Simulation summary

(101)-oriented alpha-cristobalite SiO2 with 4.9 Q3 Si-OH surface sites per nm², gain peak (mostly the antisymmetric deformation of CH3 bonded to Si; the lower in wavenumber of 2 such) in the infrared difference spectrum (after less before, reacting groups only, field normal to the surface, 20 cm-1 line width) of the step O-H* + SiMe3(NMe2) → O-SiMe3* + HNMe2, A_cell = 1.6 nm² by r2SCAN+rVV10 (remark: not checked against measurements; the product may have lower forms) => increase in infrared intensity per cell (equivalent single line of the same height) 2.4 km/mol